Computed values

compound  space group  case  method  density of states within about 0.4 eV of the Fermi level [states/eV per atom]
W3SeS  Cmcm  -  OFR2  0.731
NiAs-type AlAs  P63/mmc  substitutional Na on the Al site, doped with 2.78% sodium  r2SCAN+SOC  0.242